Calculated properties

ZnGa4GeN6 (space group Cm), B substituting for Ga (site 1 of 2), 1 in 12 / PET-OMat-S (machine-learned potential) / substitution energy 0.62 eV
hexagonal YbNi4B (space group #191), point defect Pd_Ni (6-fold site), sublattice concentration 1/24 / PBEsol / substitution energy -0.38 eV